DFT results

crystal & symmetry & system & method & remark & result \\
\hline
Zr$_{2}$N$_{2}$Te & P$\bar{3}$m1 & neutral tellurium vacancy (VTe), 30-atom cell & DFT (r2SCAN) & - & DOS within ~0.4 eV of E$_{F}$ 0.188 states/eV per atom \\
inverse Heusler Fe$_{2}$CoSi & - & nickel on the cobalt site (NiCo), 1 in 8 & DFT (r2SCAN) & - & DOS within ~0.4 eV of E$_{F}$ 0.455 states/eV per atom; degree of spin polarisation around E$_{F}$ 3.97 %; net spin magnetization integrated over the cell 41.74 μ_B; highest spin magnetic moment among all atomic sites 2.841 μ_B \\
Hf$_{4}$Ni$_{4}$Si$_{5}$Ge$_{3}$ & Cm & - & hybrid DFT (HSE06) & - & DOS within ~0.4 eV of E$_{F}$ 0.209 states/eV per atom; alloy formation enthalpy from the Cmcm parent compounds HfNiSi$_{2}$ and HfNiGe$_{2}$ 14.73 meV/atom \\
Co$_{4}$Pd$_{3}$ & P3m1 & - & r²SCAN+rVV10 & - & DOS within ~0.4 eV of E$_{F}$ 0.857 states/eV per atom; degree of spin polarisation around E$_{F}$ -67.43 %; highest spin magnetic moment among all atomic sites 2.188 μ_B \\
Co$_{5}$Pt$_{7}$ & Cm & - & DFT (r2SCAN) & - & DOS within ~0.4 eV of E$_{F}$ 0.753 states/eV per atom; degree of spin polarisation around E$_{F}$ -44.15 %; highest spin magnetic moment among all atomic sites 2.242 μ_B \\
ScTaC$_{2}$ & Pmmn & neutral carbon vacancy (VC) (next to 4 Sc and 2 Ta), 32-atom cell & DFT (PBEsol) & - & DOS within ~0.4 eV of E$_{F}$ 0.217 states/eV per atom \\
CaAg$_{2}$Sn & Pmmn & - & hybrid DFT (HSE06) & doubtful: it relaxed to a cell whose proportions differ from the given one's by over 8% & DOS within ~0.4 eV of E$_{F}$ 0.205 states/eV per atom \\
Y$_{10}$In$_{3}$Te$_{3}$ & P$\bar{6}$2m & sulfur on the tellurium site (STe), 1 in 6 & DFT (PBEsol) & - & DOS within ~0.4 eV of E$_{F}$ 0.785 states/eV per atom \\
ZrS & P4/nmm & hafnium on the zirconium site (HfZr), 1 in 16 & hybrid DFT (HSE06) & - & DOS within ~0.4 eV of E$_{F}$ 0.484 states/eV per atom \\
Sr2NbO4 & I4/mmm & Zr substituting for Nb, 1 in 5 & BEEF-vdW & - & DOS within ~0.4 eV of E$_{F}$ 0.310 states/eV per atom \\
ZrPt6Zn5 & C2/m & neutral Zn vacancy (site 1 of 3), 36-atom cell & DFT (r2SCAN) & doubtful & DOS within ~0.4 eV of E$_{F}$ 0.243 states/eV per atom \\
Ti$_{3}$Zn$_{2}$Ga & C2/m & aluminum on the gallium site (AlGa), 1 in 6 & DFT (r2SCAN) & - & DOS within ~0.4 eV of E$_{F}$ 0.842 states/eV per atom \\
Ti$_{2}$Ir$_{6}$B & P4/mmm & neutral iridium vacancy (VIr) (13-fold site), 36-atom cell & HSE03 & - & DOS within ~0.4 eV of E$_{F}$ 0.318 states/eV per atom \\
Fe$_{3}$CoB$_{4}$ & Cm & - & DFT (r2SCAN) & doubtful: it relaxed to a cell whose proportions differ from the given one's by over 8% & DOS within ~0.4 eV of E$_{F}$ 0.493 states/eV per atom; degree of spin polarisation around E$_{F}$ -44.21 %; Hill shear modulus 163.8 GPa; aggregate Young's modulus Y (VRH) 407.6 GPa; frequency of the highest optical mode at Γ in the computed cell 795.8 cm-1; highest spin magnetic moment among all atomic sites 2.216 μ_B \\
C15 TaCo$_{2}$ & - & - & hybrid DFT (HSE06) & - & DOS within ~0.4 eV of E$_{F}$ 0.590 states/eV per atom; degree of spin polarisation around E$_{F}$ -21.85 %; highest spin magnetic moment among all atomic sites 2.254 μ_B \\
Ir$_{3}$Cu & C2/m & neutral interstitial carbon atom (C$_{i}$), 36-atom cell & DFT (r2SCAN) & - & DOS within ~0.4 eV of E$_{F}$ 0.799 states/eV per atom \\
Fe$_{3}$Co & I4/mmm & - & SCAN+rVV10 & - & DOS within ~0.4 eV of E$_{F}$ 0.511 states/eV per atom; degree of spin polarisation around E$_{F}$ -42.04 %; highest spin magnetic moment among all atomic sites 2.767 μ_B \\
Cr3Si-type Nb$_{3}$Al & - & ruthenium on the niobium site (RuNb), 1 in 24 & r²SCAN+SOC & - & DOS within ~0.4 eV of E$_{F}$ 1.094 states/eV per atom \\
YSc$_{2}$InC & P4/mmm & - & vdW-DF2 & - & DOS within ~0.4 eV of E$_{F}$ 0.379 states/eV per atom; Hill shear modulus 64.72 GPa; aggregate Young's modulus Y (VRH) 154.1 GPa; second-order elastic constant C$_{11}$ 169.8 GPa; second-order elastic constant C$_{12}$ 50.38 GPa; second-order elastic constant C$_{13}$ 32.13 GPa \\
Nb$_{4}$Ir$_{3}$Rh & Pmmm & neutral iridium vacancy (VIr) (next to 4 Ir and 8 Nb), 32-atom cell & DFT (PBEsol) & - & DOS within ~0.4 eV of E$_{F}$ 0.842 states/eV per atom \\
UPd2Ga & Pnma & Nb substituting for U, 25% Nb & MVS & - & DOS within ~0.4 eV of E$_{F}$ 0.733 states/eV per atom; degree of spin polarisation around E$_{F}$ 27.72 %; net spin magnetization integrated over the cell 8.775 μ_B; highest spin magnetic moment among all atomic sites 2.747 μ_B \\
Hf5AlSn2 & C2/c & neutral Sn-on-Al antisite, 32-atom cell & hybrid DFT (HSE06) & - & DOS within ~0.4 eV of E$_{F}$ 0.580 states/eV per atom \\
La$_{2}$Ir$_{4}$AsP$_{3}$ & P$\bar{4}$m2 & germanium on the arsenic site (GeAs), 1 in 4 & vdW-DF & - & DOS within ~0.4 eV of E$_{F}$ 0.493 states/eV per atom \\
Hf$_{3}$SnSe$_{6}$Te$_{2}$ & - & bromine on the tellurium site (BrTe) (next to 3 Hf) in a sheet, 1 in 6 & DFT (PBEsol) & - & DOS within ~0.4 eV of E$_{F}$ 0.184 states/eV per atom \\